[DFT-LDA] stannic sulfide, 2D form: E_vac − E_CBM = 5.40 eV
[GGA-PBEsol] In2SeS, sheet, +2% uniaxial strain in its plane, at right angles to a shortest lattice vector: E_vac − E_CBM = 4.50 eV